Computed values

According to r2SCAN meta-GGA, the (10-11) face of C40 TiSi₂ (#180) (Si termination above TiSi) has a work function of 4.27 eV. Experimentally, TiSi2 (Fddd) has a work function of 4 eV (approximate mid-value of reported values).
According to r2SCAN meta-GGA, the (100) face of CoNi₅ (#123) (Ni (out of 3 Ni) termination above CoNi₂) has a work function of 4.43 eV.
According to r2SCAN meta-GGA, the (112) face of Sr₂PdZn₃Ga₄ (#115) (ZnGa termination above Sr₂PdZnGa₂) has a work function of 3.45 eV.
At the r2SCAN meta-GGA level, the (001) face of SrCu₂As₂ (#139) (half a layer of Sr termination above As) shows a work function of 2.19 eV.
According to r2SCAN+rVV10, the (10-10) surface of La2PdAs2 (P63/mmc) (ending in As (out of La2As) over 2 La (out of La2As) and Pd2As2) has a work function of 3.57 eV.
According to r2SCAN meta-GGA, the (001) face of Ta₄MoFe (#123) (half a layer of Fe termination above Ta) has a work function of 4.27 eV.
At the r2SCAN meta-GGA level, the (111) face of Zr₂Al₃ (#43) (Al termination above Al and Zr) shows a work function of 4.34 eV.
At the r2SCAN meta-GGA level, the (111) face of lacunar spinel GaNb₄S₈ (Ga termination above S) shows a work function of 5.42 eV.